1. RbBF4 (space group P4/nbm): DFT (r2SCAN) density 3.09 g/cm³, energy above competing phases 31 meV/atom, cohesive energy 4.93 eV/atom
2. monoclinic WTaO₅I (space group No. 8): DFT (r2SCAN) volume 17 Å³/atom
3. triclinic Re₃S₄Cl (space group No. 2): DFT-PBE computed band gap 1.5 eV
4. hexagonal Zr₅Ge₃Si (space group No. 193): DFT (r2SCAN) mass that the first step takes up as H2 0.07 %
5. triclinic Ti₃Fe₂Mn₃O₁₂ (space group No. 1): r²SCAN+U volume 11 Å³/atom
6. Sc2Mn3Ge (space group Ama2): DFT (r2SCAN) density 5.40 g/cm³, energy above competing phases 66 meV/atom, cohesive energy 3.97 eV/atom, states at Fermi level 0.64 per eV per atom
7. orthorhombic CuGe₄P₃ (space group No. 20): DFT (r2SCAN) volume 20 Å³/atom
8. hexagonal Ni₄DyB (space group No. 191): DFT-PBE (remark: 4f moments left out) magnetic moment 0.0 μB/atom [measured: saturation moment per atom 1.25 μB]